DFT results

Task: estimate the rev-vdW-DF2 result for the TS for inward diffusion of Cl at Si-terminated TaSi2(10-12) (1.0 chlorine atoms nm⁻², on the path linking the energetically preferred surface and subsurface (to 2.15 Å depth) positions) (remark: the saddle leads to a state with a displaced host atom).
Answer: maximum relaxation distance of any host atom 2.56 Å and host-lattice strain energy 6.03 eV

Q: What does rev-vdW-DF2 give for interstitial chlorine just below the Co/Si-terminated (110) surface of CoSi2 (1.2 Cl nm⁻², minimum-energy site for 2.15 Å ≤ depth ≤ 4.3 Å) (remark: metastable, as a structure with a displaced host atom lies over 1 eV lower)?
A: The maximum relaxation distance of any host atom is 1.08 Å and the host-lattice strain energy is 3.67 eV.

Task: estimate the rev-vdW-DF2 result for subsurface interstitial O beneath the Mo/Si-terminated tetragonal MoSi2(110) surface (1.9 O nm⁻², minimum-energy site for 2.15 Å ≤ depth ≤ 4.3 Å).
Answer: maximum relaxation distance of any host atom 0.37 Å and host-lattice strain energy 1.64 eV

Task: estimate the rev-vdW-DF2 result for the transition state for diffusion of O into the Ni-terminated δ-Ni2Si(100) surface (b < a < c convention, O at 1.9 atoms/nm², between its ground-state site within 2.15 Å and that between 2.15 and 4.3 Å deep).
Answer: maximum relaxation distance of any host atom 0.69 Å and host-lattice strain energy 2.06 eV

Q: What does rev-vdW-DF2 give for atomic C on the stepped Rh(211) surface (1.4 C atoms/nm², most stable site)?
A: The maximum relaxation distance of any host atom is 0.17 Å and the host-lattice strain energy is 0.34 eV.

Task: estimate the rev-vdW-DF2 result for subsurface interstitial C under the Ru(10-11) surface (1.5 C atoms/nm², most stable site 2.15 to 4.3 Å deep).
Answer: maximum relaxation distance of any host atom 0.15 Å and host-lattice strain energy 0.72 eV

Task: estimate the rev-vdW-DF2 result for interstitial oxygen just below the Si/Ti-terminated (0001) surface of Ti5Si3 (O: 2.1 at./nm², strongest-binding site ≤ 2.15 Å deep).
Answer: maximum relaxation distance of any host atom 0.11 Å and host-lattice strain energy 0.13 eV

Q: What does rev-vdW-DF2 give for an adsorbed H atom on ScSi(010) with Sc termination (axes c < a < b, the most weakly bound atom of an adsorbed layer of 10.3 H atoms/nm² (6 per cell), with the others left on the surface, most stable site)?
A: The maximal host-lattice displacement u_max produced jointly by all H atoms in the cell is 0.21 Å and the substrate distortion energy E_dist per cell from all hydrogen atoms combined is 0.78 eV.

Q: What does rev-vdW-DF2 give for subsurface interstitial B under the Al/Rh-terminated RhAl(110) surface (1.3 B atoms/nm², most stable site 2.15 to 4.3 Å deep)?
A: The maximum relaxation distance of any host atom is 0.74 Å and the host-lattice strain energy is 1.99 eV.

Task: estimate the rev-vdW-DF2 result for the transition state for diffusion of Cl into the Si-terminated C49-TiSi2(021) surface (axes a < c < b, 1.2 Cl atoms/nm², between its most stable site on the surface and that up to 2.37 Å deep) (remark: the real surface would probably be partly covered by its own adatoms; the saddle leads to a state with a displaced host atom).
Answer: maximum relaxation distance of any host atom 1.33 Å and host-lattice strain energy 3.97 eV

Task: estimate the rev-vdW-DF2 result for the transition state for diffusion of O into the Al-terminated γ-TiAl(110) surface (indices of the four-atom cell, the most weakly bound atom of an adsorbed layer of 10.2 O atoms/nm² (7 per cell), with the others left on the surface, between its most stable site on the surface and that up to 2.15 Å deep) (remark: the saddle leads to a state with another adatom moved).
Answer: maximal host-lattice displacement u_max produced jointly by all O atoms in the cell 0.96 Å and substrate distortion energy E_dist per cell from all oxygen atoms combined 2.67 eV

Task: estimate the rev-vdW-DF2 result for the H adatom on Mo(111) (least strongly bound atom of the H adlayer (9.7 nm⁻², 5 per cell), lowest-energy site, other adatoms remaining on the surface).
Answer: maximal host-lattice displacement u_max produced jointly by all H atoms in the cell 0.10 Å and substrate distortion energy E_dist per cell from all hydrogen atoms combined 0.30 eV

Q: What does rev-vdW-DF2 give for subsurface interstitial O under the Pt(111) surface (the most weakly bound atom of an adsorbed layer of 4.2 O atoms/nm² (2 per cell), with the others left on the surface, most stable site up to 2.15 Å deep)?
A: The maximal host-lattice displacement u_max produced jointly by all O atoms in the cell is 0.59 Å and the substrate distortion energy E_dist per cell from all oxygen atoms combined is 1.76 eV.

Task: estimate the rev-vdW-DF2 result for chemisorbed S on ferromagnetic Ni(111) (2.1 S/nm², most stable site).
Answer: maximum relaxation distance of any host atom 0.07 Å and host-lattice strain energy 0.07 eV

Q: What does rev-vdW-DF2 give for the transition state for N diffusion into the Si-terminated tetragonal WSi2(112) surface (θ_N = 9.7 nm⁻² (8 atoms/cell), least-bound adatom between its lowest on-surface minimum and its lowest subsurface minimum at depth ≤ 2.15 Å, rest of the adlayer still adsorbed) (remark: the layer reconstructs the surface, and other reconstructions may be lower; the highest saddle may be that of a move along the surface)?
A: The maximal host-lattice displacement u_max produced jointly by all N atoms in the cell is 1.81 Å and the substrate distortion energy E_dist per cell from all nitrogen atoms combined is 5.90 eV.

Q: What does rev-vdW-DF2 give for subsurface interstitial Cl under the Cu(100) surface (1.7 Cl atoms/nm², most stable site 2.15 to 4.3 Å deep) (remark: metastable, as a structure with a displaced host atom lies over 1 eV lower)?
A: The maximum relaxation distance of any host atom is 0.62 Å and the host-lattice strain energy is 3.01 eV.

Q: What does rev-vdW-DF2 give for the transition state for diffusion of F into the Al/Ir-terminated IrAl(110) surface (the most weakly bound atom of an adsorbed layer of 5.9 F atoms/nm² (3 per cell), with the others left on the surface, between its most stable site on the surface and that up to 2.15 Å deep) (remark: a whole plane shifted sideways, so it may depend on the slab's size; the saddle leads to a state with another adatom moved)?
A: The maximal host-lattice displacement u_max produced jointly by all F atoms in the cell is 0.63 Å and the substrate distortion energy E_dist per cell from all fluorine atoms combined is 2.57 eV.

Task: estimate the rev-vdW-DF2 result for an adsorbed F atom on RuAl(100) with Al termination (least strongly bound atom of the F adlayer (5.6 nm⁻², 4 per cell), lowest-energy site, other adatoms remaining on the surface) (remark: has an imaginary mode, so a lower structure may lie near).
Answer: maximal host-lattice displacement u_max produced jointly by all F atoms in the cell 0.19 Å and substrate distortion energy E_dist per cell from all fluorine atoms combined 0.57 eV

Task: estimate the rev-vdW-DF2 result for the transition state for diffusion of F into the Ir(111) surface (the most weakly bound atom of an adsorbed layer of 5.2 F atoms/nm² (3 per cell), with the others left on the surface, between its most stable site on the surface and that 2.15 to 4.3 Å deep) (remark: the saddle leads to a state with a displaced host atom; the saddle leads to a state with another adatom moved).
Answer: maximal host-lattice displacement u_max produced jointly by all F atoms in the cell 0.86 Å and substrate distortion energy E_dist per cell from all fluorine atoms combined 3.99 eV

Task: estimate the rev-vdW-DF2 result for atomic F on the Ru/Si-terminated CsCl-type RuSi(110) surface (least strongly bound atom of the F adlayer (5.5 nm⁻², 4 per cell), lowest-energy site, other adatoms remaining on the surface) (remark: metastable, as a structure with another adatom moved lies lower).
Answer: maximal host-lattice displacement u_max produced jointly by all F atoms in the cell 0.43 Å and substrate distortion energy E_dist per cell from all fluorine atoms combined 1.06 eV

Task: estimate the rev-vdW-DF2 result for the transition state for diffusion of H into the N-terminated ε-TaN(10-11) surface (1.2 hydrogen atoms nm⁻², on the path linking the energetically preferred surface and subsurface (to 2.15 Å depth) positions).
Answer: maximum relaxation distance of any host atom 0.09 Å and host-lattice strain energy 0.13 eV